{"formula": "Zr₂CSe(112̄0) surface", "sg": "No. 166", "case": "3.5 Å thick", "xc": "DFT (PBEsol)", "mean distance to the closest neighbouring atom [Å]": 2.245, "slab thickness between the outermost nuclei [Å]": 2.851, "minimum distance between any two atoms [Å]": 2.106}
{"formula": "ZrO₂", "sg": "No. 137", "xc": "PW91", "calculated electronic band gap [eV]": 3.99, "expt.": "band gap 5.8 eV (tetragonal)"}